Sc₃CuN (Imma) by DFT (r2SCAN) → volume 16.3 A^3/atom
Mg₅PdPt₆ (Immm) by DFT (r2SCAN) → imaginary part of the interband dielectric function at 3 eV 10, imaginary part of the interband dielectric function at 5 eV 6.0
RbY(NH₂)₄ (C2/c) by DFT (r2SCAN) → electric field gradient Vzz at Rb 4.87 ×10²¹ V/m², ηQ(Rb) 0.26, Rb NQCC (absolute value) 15.7 MHz, maximum rubidium nuclear quadrupole resonance (NQR) frequency 7.94 MHz, electric field gradient Vzz at Y -2.49 ×10²¹ V/m², ηQ(Y) 0.91
Ca₂IrPtSn₄ (Amm2) by DFT (r2SCAN) → (ρλ)_max (worst transport axis) 24.5 ×10⁻¹⁶ Ω m²
Li₂LaNpF₈ (I-4) by r2SCAN+U → energy above the convex hull 49 meV/atom, theoretical density 5.52 g/cm³
MgPd₆Zn (P4/mmm) by DFT (r2SCAN) → Pd 4d electron count per atom (filled states) 9.4, normalized first moment of the occupied Pd 4d projected density of states about EF -2.60 eV, Zn 3d electron count per atom (filled states) 10, normalized first moment of the occupied Zn 3d projected density of states about EF -6.96 eV
Cs₄CaNp₃O₁₂ (Im-3m) by DFT (r2SCAN) → net magnetic moment μ 0.00 μB per atom
Sr2CaNi9 (R-3m) by DFT (r2SCAN) → volume 15.0 A^3/atom
Ca₂SbAs₂ (P4/mbm) by r2SCAN+rVV10 → formation energy per atom -0.93 eV atom⁻¹
MnTaO₄ (C2/m) by r2SCAN+U → conduction-band density-of-states effective mass 4.8 m0, 300 K effective density of conduction-band states NC 2.7e+20 cm⁻³, energy offset of the next same-spin conduction band 1.71 eV, mh* 9.2 m0, valence-band density-of-states effective mass 14 m0, Nv at 300 K 1.3e+21 cm⁻³
Sr₂NiPd₄Sn₃ (P-4m2) by DFT (r2SCAN) (remark: metallic, and in good metals electrons carry most of the heat) → B/G 4.69, longitudinal sound velocity vL 3.69 km/s, shear sound velocity 1.51 km/s, mean acoustic wave velocity 1.70 km/s, Debye temperature 181 K, glass limit of κ_lat 0.47 W/m·K
Mg₃PdGa₃ (C2/m) by DFT (r2SCAN) → electronic density of states at the Fermi level N(EF) 0.25 per eV per atom